{"compound": "Mo₂SSeTe₂", "space_group": "P3m1, #156", "method": "r²SCAN+rVV10", "heat of formation [eV/atom]": -0.55}
{"compound": "MgCdSn₂O₆", "space_group": "R3, #146", "method": "PBEsol", "remark": "doubtful: it includes the strain energy of another functional's geometry", "heat of formation [eV/atom]": -1.82}